First-principles data

Compound; Symmetry; Method; Result
Rb3Tl2PuO6; C2/m, monoclinic; r2SCAN meta-GGA; "effective mass of electrons at an angle of 4° to the crystallographic a axis 3.1 m_0; me* at 4° from the ab-plane normal 9.5 m_0"
GaZrS; P4/nmm, tetragonal; r2SCAN meta-GGA; "reflectance at 450 nm 36 %; reflectance at 550 nm 38 %; reflectance at 633 nm 45 %; reflectance at 650 nm 44 %"
Rh2VTe6; C2/m, monoclinic; r2SCAN+rVV10; size of the spin moment per vanadium atom with spin-orbit interaction included 1.50 Bohr magnetons
Sr2AlGeAs; P2_1/m, monoclinic; r2SCAN+rVV10; C46 -1.7 GPa
BaLaCu10; Pmmm; r2SCAN meta-GGA; "Ba 5d partial density of states at the Fermi level per eV per Ba atom 0.64; La 5d partial density of states at the Fermi level per eV per La atom 1.24; La 4f partial density of states at the Fermi level per eV per La atom 0.074; Cu 3d partial density of states at the Fermi level per eV per Cu atom 0.12"
Cu3GaTe4; R3m, rhombohedral; r2SCAN+rVV10; "L* (CIELAB colour) 49; CIE 1976 a* coordinate 12; b* -9; C* (CIELAB color) 15"
Hf6BBi2; P-62m; r2SCAN meta-GGA; "volume-normalised absorption cross-section of a small spherical particle in water over 400–700 nm 14 μm²/μm³; volume-normalised absorption cross-section of a small spherical particle in water over 700–1350 nm 4.0 μm²/μm³"
Cu2Se3S; Pm, monoclinic; r2SCAN meta-GGA; ⟨ε2^inter⟩ (800–2500 nm) 11